According to r²SCAN, an extra Mo atom in amorphous La2Si2O7 (charge +3, mean over cells' lowest sites) (remark: this method missed its lab check; a learned potential made the glass) has a nearest-neighbor distance of Mo of 1.84 Å.
According to r²SCAN, interstitial Mo in amorphous MgSiO3 (q = +1, ensemble mean over amorphous models, lowest-energy site in each) (remark: this method missed its lab check; a learned potential made the glass) has a nearest-neighbor distance of Mo of 2.14 Å.